First-principles data

NiTi2Te4 [C2/m] was studied in r2SCAN, where its density equals 6.857 g/cm3, its mean nearest-neighbor separation equals 2.688 angstrom, its unit cell dimension a equals 14.14 angstrom, its b equals 3.858 angstrom, its lattice parameter c equals 6.662 angstrom and its β angle of the conventional unit cell equals 117.7 °.

Ru₂FeAl [No. 225] (ε_biax = +1.6% in the (110) plane) was studied in r2SCAN (remark: not the ground state), where its net spin moment equals 0.81 μ_B/atom.

potassium uranate (K₂UO₄) [No. 139] was studied in sX-LDA, where its calculated minimum direct band gap equals 3.752 eV.

Within r²SCAN0, ZnCdHg4S2Se4 [Cm] is found to have a calculated electronic band gap of 1.41 eV.

Ba₃EuTi₄O₁₀ [No. 139] was studied in PBEsol, where its unit cell dimension a equals 5.560 angstrom, its lattice parameter c equals 16.01 angstrom, its density equals 6.144 g/cm3 and its mean nearest-neighbor separation equals 2.131 angstrom.

lead zinc tungstate (Pb₂ZnWO₆) [No. 87] was studied in r2SCAN, where its median photon energy of the optical transitions equals 6.026 eV.

TiNb₃C₃ [No. 160] was studied in PET-MAD-S 1.6 (machine-learned potential), where its Hill shear modulus equals 55.91 GPa, its polycrystalline Young's modulus (Hill) equals 153.8 GPa, its elastic modulus C11 equals 385.4 GPa, its elastic modulus C12 equals 131.6 GPa, its elastic modulus C13 equals 109.2 GPa and its elastic modulus C33 equals 375.6 GPa.

NiPt [No. 10] (uniaxial strain ∥ [001]: +2%) was studied in PBEsol, where its unit cell dimension a equals 6.397 angstrom, its b equals 2.657 angstrom, its lattice parameter c equals 9.163 angstrom, its density equals 16.23 g/cm3, its mean nearest-neighbor separation equals 2.557 angstrom and its distance from platinum to the closest atom in its first coordination shell equals 2.525 angstrom.

Pd₄AuCuSn₂ [No. 47] was studied in r2SCAN, where its E_form equals -0.33 eV per atom.

MnPt₉Au₂ [No. 123] (+1.5% biaxial strain in (100), no Poisson relaxation) was studied in PBEsol+DMFT, where its largest local d moment surviving at long times in the paramagnet equals 4.076 μ_B and its maximum short-time (τ = 0) d-shell moment equals 4.171 μ_B.

Within MACE-MPA-0 (machine-learned potential), Ru₂Ag₂Co [No. 160] is found to have a minimum optical phonon frequency ω_min at the Γ point (imaginary modes negative) of 46.16 1/cm.

cesium uranate (Cs₂UO₄) [No. 65] was studied in r2SCAN, where its E_form equals -2.74 eV per atom. Measurements on Cs2UO4 (I4/mmm) find a formation enthalpy of -461 kcal/mol (298 K).